First-principles data

reduced-density amorphous InGaZnO4 (ρ = 5.53 g cm⁻³), Ga atom (bonded to 4 O at 1.82 to 1.93 Å), defect-free quenched configuration #1; HSE06 on r2SCAN geometries (remark: such values missed their lab check; a learned potential made the glass); quadrupole coupling C_Q of ⁷¹Ga: 19.2 MHz